Calculated properties

formula  case  theory  remark  result
bare Mo(110) surface  MoO2Cl2 adsorbed on a full inhibitor layer of ethanol (bound by EtOH → C2H5O* + ½ H2; 5.9 per nm²), lateral cell area: 1.54 nm²  r2SCAN+rVV10  it binds more strongly between the inhibitors; the adsorbed precursor is ionized, so this holds only at about one per cell  minimum O(molecule)–H(inhibitor) distance 2.40 Å; precursor Mo height relative to the top of the undisturbed layer (highest heavy atom) 2.3 Å; net charge of the adsorbed molecule by Bader charge analysis -0.66 e
bare W(110)  tricarbonyl(trimethylenemethane)ruthenium adsorbed on a full inhibitor layer of ethanol (bound by EtOH → C2H5O* + ½ H2; 6.7 per nm²), 1.48 nm² cell  r2SCAN+rVV10  -  minimum O(molecule)–H(inhibitor) distance 2.70 Å; precursor Ru height relative to the top of the undisturbed layer (highest heavy atom) 3.2 Å; net charge of the adsorbed molecule by Bader charge analysis -0.02 e